Simulation summary

Task: estimate the PBEsol on HSE06 geometries result for an O vacancy (charge 0; 1.8 Å into the amorphous ZrO2 from the interface; nearest its centre are Zr at 2.1 Å, Zr at 2.2 Å and O at 2.3 Å) in a stack of amorphous ZrO2 film on amorphous Al2O3 (remark: atoms' shifts narrowly missed their lab check; one small model of the interface).
Answer: defect-induced Zr 3d core-level binding-energy shift without final-state effects, for an individual atom 2.1 Å from the defect centre -0.27 eV, defect-induced Zr 3d core-level binding-energy shift without final-state effects, for an individual atom 2.2 Å from the defect centre -0.08 eV, defect-induced O 1s core-level binding-energy shift without final-state effects, for an individual atom 2.3 Å from the defect centre 0.22 eV, defect-induced O 1s core-level binding-energy shift without final-state effects, for an individual atom 2.4 Å from the defect centre 0.20 eV, defect-induced Zr 3d core-level binding-energy shift without final-state effects, for an individual atom 2.4 Å from the defect centre -0.13 eV and initial-state ΔBE(O 1s) due to the defect (single atom, lower ΔBE of 2 site types 2.5 Å from defect center) 0.16 eV